a single Ni adatom at a close-packed step of Ir(100) was studied in RPBE (remark: the same calculation in r2SCAN+rVV10 missed its lab check on metal adatoms; functionals disagree on its spin), where its adsorption energy at the base of the step, with respect to an isolated atom (negative means binding) equals -4.461 eV.
beryllium at the coincidence-lattice interface between the (001) faces of Mo and TiN (most stable site, one solute atom per 0.79 nm², matched at 8:9 surface cells, rotated by 45°, TiN strained by -0.7% and -0.7%) was studied in r2SCAN meta-GGA (remark: an idealized interface, with no sites tried inside the TiN), where its d_min(Be-Mo) at the Be solute equals 2.53 Å, its d_min(Be-Ti) at the Be solute equals 2.60 Å, its Q_Bader(Be solute) equals 0.46 e and its Be solute Voronoi volume equals 14.0 Å³.
Within PBE0-D3(BJ)/SMD//B3LYP-D4 with 12 explicit outer waters, the dissociation equilibrium [In(C2HO4)(H2O)5]²⁺ ⇄ H⁺ + [In(C2O4)(H2O)4]⁺ + H2O in aqueous medium (ligand, in any protonation state: oxalate) (remark: the same calculation in ωB97M-V/SMD missed its lab check; the method's mean absolute error on like measurements is 2.2 log units) is found to have a −log₁₀ Ka (T = 25 °C) of -6.2.
the loss of one H atom from adsorbed CH3OH to the Mo(110) surface, leaving CH3O* and H*, at a CO precoverage of 7.1 per nm² (1.12 nm² cell) was studied in harmonic transition-state theory on rev-vdW-DF2 (remark: this method missed its lab check on clean surfaces' barriers; the barrier may be too high, as the path starts above the reactants' lowest state; any barrier to entering the layer is left out), where its common logarithm of the reaction probability per surface collision from the gas phase at 300 °C, layer blocking not included equals 0.0.
Within CCSD(T)//ωB97X-D3(BJ), the gas-phase dissociative ionization e⁻ + SiCl2(py) → SiCl2 + pyridine⁺ + 2 e⁻ (py: pyridine) (remark: not checked against measurements) is found to have a 0 K thermochemical limit for the reaction of 10.22 eV.
Within CCSD(T)//ωB97X-D3(BJ), gaseous SbCl2(NEt2) (name: dichloro(diethylamido)antimony) (remark: not checked against measurements; the ion is at best metastable) is found to have an adiabatic IE of 8.05 eV.
The recoil ejection of HfF from the surface of fluorinated (-111) surface of monoclinic HfO2 with 18.3 fluorine atoms per square nanometer (kick along the outward normal to the group HfF as a whole with ligands that it shared with its neighbours, which has 4 Hf-O, 3 Hf-F and 1 F-Hf bonds to the surface and whose Hf lies 2.72 Å below the highest atom, 1.31 nm² cell at 0 K, one trajectory after a recoil of 22.25 eV, the departing fragment being the kicked atoms with any ligands that hung on them, less any that have broken away) was studied in r2SCAN molecular dynamics (remark: may be off, as the trajectory didn't conserve energy well), where its perpendicular kinetic energy of the ejecting fragment, t = 12.83 fs equals 19.60 eV, its perpendicular kinetic energy of the ejecting fragment, t = 23.25 fs equals 16.61 eV, its perpendicular kinetic energy of the ejecting fragment, t = 36.81 fs equals 13.82 eV, its perpendicular kinetic energy of the ejecting fragment, t = 50.22 fs equals 11.81 eV, its perpendicular kinetic energy of the ejecting fragment, t = 64.62 fs equals 11.85 eV and its perpendicular kinetic energy of the ejecting fragment, t = 79.71 fs equals 11.50 eV.
Within r2SCAN meta-GGA, a Zn atom (bonded to 4 O; 2.09 Å from the defect) at an O vacancy (charge +2; the missing O was bonded to 1 In, 1 Ga and 1 Zn; nearest metals Ga at 1.9 Å, Zn at 2.1 Å, In at 3.0 Å, In at 3.1 Å and In at 3.4 Å) in amorphous In-Ga-Zn oxide (In:Ga:Zn = 1:2:1) (remark: such values missed their lab check; a learned potential made the glass; the structure isn't a minimum in HSE06; includes a lasting rearrangement of the glass) is found to have a ⁶⁷Zn quadrupole coupling constant (C_Q) of 33.9 MHz and a ηQ of 0.66.
Within r2SCAN+rVV10//rev-vdW-DF2, Hf(NH3)Br(ads) → Hf(NH3)(ads) + Br(ads) on HfN(100) with mixed Hf/N termination (remark: this method puts whole depositions too far uphill) is found to have a reaction energy at infinite separation of the adsorbed species of 0.53 eV.
Within r2SCAN+rVV10, the reaction SiH3Cl(g) → SiH2Cl* + H* (dissociative adsorption) at the two atoms of one dimer (bare Ge and bare Ge) on otherwise chlorine-terminated Ge(001) 2x1 surface (2.56 nm² cell) (remark: not checked against measurements) is found to have a binding energy before reaction (negative if bound) of -0.62 eV and an E(product) − E(separated reactants) of -1.79 eV.
an ordinary bond between two As atoms in the near-interface region of Al2O3 on (001)-oriented, As-terminated GaAs (1.0 Å into the GaAs from interface 1, the upper As-terminated (001) face of GaAs against Al2O3, total charge 0, reaction: As-As + NH3 → As-NH2 + H-As) was studied in HISS + transition-state theory with a kT/h prefactor (remark: one path at one site in one model; not checked against measurements), where its decadic logarithm of the forward rate constant in 1/s, corrected for zero-point energy, at 125 °C equals -14.9 and its decadic logarithm of the forward rate constant in 1/s, corrected for zero-point energy, at 400 °C equals -3.3.
Substitutional Li on the Mg site (Li_Mg) in ordered Mg0.25Zn0.75Se in P-43m, no. 215 (an ordered alloy) was studied in DD-RSH-CAM (remark: a lower state may be missing; a further charge may be stable; this method missed its lab check), where its highest stable charge q equals 1 e and its q_min (lowest stable charge state) equals -1 e.